aluminium nitride, Ta substitutional on Al, neutral, 2 unpaired electrons / HSE06 (partly with r2SCAN force constants) + T-matrix (remark: not checked against measurements; leaves out scattering by the defect's spin or reorientation) / ν_res for phonon scattering 2.9 THz